DFT results

r2SCAN+rVV10//rev-vdW-DF2 predicts that the decomposition HCOOH* → HCO* + OH* at 1.7 (EtCp) nm⁻² precoverage on Rh(211) (slab cell with a surface area of 1.78 nm²) (remark: the same calculation in rev-vdW-DF2 missed its lab check on clean surfaces' barriers; the slab's lower magnetic state isn't used; the clean surface's cell may differ in width) has a coverage-induced shift of the transition-state energy from its clean-surface value, both relative to the gas phase of -0.06 eV.
optB88-vdW//rev-vdW-DF2 predicts that the reaction Ru(CH2CHCHCH2)(PhEt)* → Ru(CH2CHCCH2)(PhEt)* + H* on Ru(10-15) precovered with 5.9 O per nm² (1.69 nm² cell, PhEt: ethylbenzene) (remark: the same calculation in rev-vdW-DF2 missed its lab check on clean surfaces' barriers; the layer rearranges into a higher form than its reference, and a lower one may exist; the search may have missed a lower arrangement of the layer; it binds differently on the clean surface) has a coverage-induced shift of the transition-state energy from its clean-surface value, both relative to the gas phase of 1.59 eV.
RPBE//rev-vdW-DF2 predicts that the reaction (CH3)2NNH2* → CH3N(CH2)NH2* + H* on Ir(111) precovered with 2.9 CH2CHCH2 per nm² (1.03 nm² cell) (remark: the layer rearranges into a higher form than its reference, and a lower one may exist) has a coverage-induced shift of the transition-state energy from its clean-surface value, both relative to the gas phase of 1.32 eV.
optB88-vdW//rev-vdW-DF2 gives the decomposition of surface-bound MoO2F2 to surface-bound MoOF2 and O on Mo(110) with 3.6 coadsorbed C2H5 per nm² (slab cell with a surface area of 1.12 nm²) (remark: the same calculation in rev-vdW-DF2 missed its lab check on clean surfaces' barriers; the layer rearranges into a higher form than its reference, and a lower one may exist; the clean surface was searched harder than the layer) a coverage-induced shift of the transition-state energy from its clean-surface value, both relative to the gas phase of 0.15 eV.